Computed values

Task: estimate the PBE result for a (11-20) film of InAlN2 (about 8 Å thick (on the ordered crystal's own axes), with Y for the outermost In).
Answer: E_vac − E_CBM 1.77 eV

Task: estimate the PBEsol+D3(BJ) result for a neutral Zn vacancy (site 4 of 5) in CaZn5O6 in P3m1 (36-atom simulation cell) (remark: doubtful: the moment doesn't fit the electron count, so bands are partly filled on this k-mesh).
Answer: net spin magnetic moment per cell 1.737 μ_B and maximum site-projected spin moment 0.345 μ_B

Q: What does SevenNet-l3i5 (machine-learned potential) give for Cs2AlGaS4 in C2?
A: The volume is 32.9 A^3/atom.

Task: estimate the LDA+SOC result for a Si-for-In substitution (next to 4 Sb) in In2AlAsSb2 in P3m1 (25% Si-doped) (remark: doubtful).
Answer: DOS within ~0.4 eV of E_F 0.190 states/eV per atom

Q: What does LDA give for the (11-20) surface of LiInO2 (lithium indium oxide) in R-3m (4.8 Å thick) (remark: doubtful: it includes the strain energy of another functional's geometry)?
A: The surface energy γ is 1.66 J/m².

Q: What does PBEsol give for a neutral Sr vacancy (site 1 of 2) in BaSrHfZrO6 in P4/mmm (40-atom cell)?
A: The average outward displacement of the defect's nearest neighbors is 0.105 angstrom and the largest atomic shift in the host crystal is 0.171 angstrom.

Task: estimate the r2SCAN result for F substituting for O (site 1 of 3) in BaSrTa2O6 in P4/mmm (1 in 24).
Answer: substitution energy E_sub 1.73 eV

Task: estimate the r2SCAN result for TaV2MoO6 in R3 (remark: doubtful: the run may have ended in a false, metastable or unconverged electronic or spin state).
Answer: density 7.456 g/cm^3, ⟨d_NN⟩ 2.009 angstrom, a-axis lattice constant 4.879 angstrom, lattice parameter c 15.38 angstrom, average distance from V to its 6 nearest neighbors 2.065 angstrom and average distance from Ta to its 6 nearest neighbors 2.021 angstrom

Q: What does PET-OMat-S (machine-learned potential) give for a neutral P vacancy in ordered AlP0.5As0.5 in R3m (52-atom cell, μ_i = μ_i(pure element))?
A: The energy of formation is 3.90 eV.

Q: What does r2SCAN+rVV10 give for a two-dimensional (2D) nanosheet of Sc2Ge2S5 in P-3m1 (1 ML)?
A: The E_vac − E_CBM is 5.01 eV.

Task: estimate the HSE06 result for the (11-20) surface of wurtzite Si0.5Ge0.5 (H-terminated 7.8 Å slab).
Answer: calculated electronic band gap 2.36 eV
Experiment gives Si0.5Ge0.5 (alloy, amorphous) an optical gap of 1.43 eV (film, hydrogenated a-Si,Ge:H, about 50 at.% Ge, magnetron sputtered, Tauc plot).

Task: estimate the PBE+D3(BJ) result for AlB3N2P2 in Cm.
Answer: heat of formation -0.31 eV atom⁻¹

Task: estimate the PBEsol result for the (11-20) surface of 2H-copper(I) aluminate (7.1 Å thick).
Answer: ⟨d_NN⟩ 1.834 angstrom, distance between the top and bottom atomic planes of the slab 5.808 angstrom and separation of the closest pair of atoms 1.774 angstrom

Q: What does PET-OMat-S (machine-learned potential) give for the (100) surface of TaMo2 in Fmmm (4.8 Å thick)?
A: The surface energy γ is 3.06 J/m².

Q: What does PBE give for the (110) surface of half-Heusler MnPtSb (8.8 Å thick)?
A: The ⟨d_NN⟩ is 2.626 angstrom, the distance between the top and bottom atomic planes of the slab is 7.019 angstrom and the separation of the closest pair of atoms is 2.529 angstrom.

Task: estimate the PBEsol result for ordered Sn0.5Ge0.5O2 in P21/c.
Answer: volume 10.7 A^3/atom